Calculated properties

HSE06 at r2SCAN's lattice predicts that a P-on-Zn substitution (P_Zn) in B4 zinc(II) oxide (charge state +3, C_3v symmetry) (remark: further local modes may be missing) has a ⟨d(P–O)⟩ over 4 O neighbors of the defect P of 1.563 Å.
HSE06 at r2SCAN's lattice gives a complex of a Hf-on-Si substitution and a P-on-Si substitution (Hf_Si–P_Si) in alpha-quartz silicon dioxide (No. 154) (defect charge +1, C1 point symmetry) a ⟨d(P–O)⟩ over 4 O neighbors of the defect P of 1.527 Å.